First-principles data

## BiAu₂AgBa₄ (R3m, rhombohedral), R3m order with 75% unlike pairs
r²SCAN results
cell volume per atom: 35 Å3/atom

## Pt₅CrP (P4/mmm, tetragonal), spins ferromagnetic
PBEsol results
cell volume per atom: 15 Å3/atom